First-principles data

crystal; symmetry; system; theory; result; lab value
BaCa₂ScO₄F; I4/mcm, no. 140; -; HSE; computed smallest direct gap 5.701 eV; -
C₂₆H₁₀F₄S₄; P2₁/c, no. 14; -; HSE06+D3(BJ); "computed smallest direct gap 2.848 eV; hole mass (harmonic mean over directions) 5.147 m_e"; -
C₃H₁₂GaN; R3m, no. 160; at 6 gigapascals; HSE06+D3; computed smallest direct gap 6.903 eV; -
Mg₂ZnCdO₄; C2/m, no. 12; lattice fixed to that of Mg₂ZnGeO₄; HSE; "computed smallest direct gap 3.880 eV; median energy of the optical transitions 10.74 eV"; -
AgInSe2; P42/m; -1% uniaxial strain along [100]; DD-r2SCANH; computed smallest direct gap 4.313 eV; unstrained AgInSe2 (chalcopyrite, I-42d): band gap = 1.24 eV
La4AlGa3O12; P-1; -; B1WC; computed smallest direct gap 5.741 eV; -
RbScSSe; R3m; -; GGA-PBEsol; computed smallest direct gap 2.091 eV; -
Au₂ZnSiSe₄; Pmn2₁, no. 31; -; r²SCAN; computed smallest direct gap 1.357 eV; -
Sr3Pb5O8; I4mm; -; DD-r2SCANH; "computed smallest direct gap 3.419 eV; median energy of the optical transitions 6.461 eV"; -
XeC₂O₄F₂; C2/m, no. 12; at 0.5 gigapascals; RS-DDH; computed smallest direct gap 7.242 eV; -
Pb₂Be₂S₃Se; R3m, no. 160; -; evGW@r2SCAN; computed smallest direct gap 2.786 eV; -
C₆H₈Cl₂N₂Pd; P2/c, no. 13; -1% isotropic strain within the (010) plane; optB88-vdW; computed smallest direct gap 1.264 eV; -
SrYF₅; C2/c, no. 15; -; AK13; computed smallest direct gap 8.729 eV; -
ZnCdSe₄; P2₁/c, no. 14; +6.75% shear deformation between [001] and [010]; mBJ; computed smallest direct gap 1.779 eV; -
cubic pyrochlore Ca₂Ta₂O₇; -; uniaxial strain ε = -1% along [110]; DD-RSH-CAM; computed smallest direct gap 4.549 eV; -
CsRbAgAs; P2₁/m, no. 11; lattice fixed to that of CsRbAgSb; revM11; computed smallest direct gap 4.933 eV; -